Q: What does GW (G0W0 from PBEsol) give for a RbSbTe2(11-20) slab [No. 160] (8.9 Å film)?
A: The calculated minimum direct band gap is 2.400 eV.

Task: estimate the DFT-HSE06 result for a two-dimensional structure of CaTlI3 [No. 11] (1 layer).
Answer: calculated minimum direct band gap 4.095 eV and orientationally averaged effective hole mass (harmonic average) 0.763 mₑ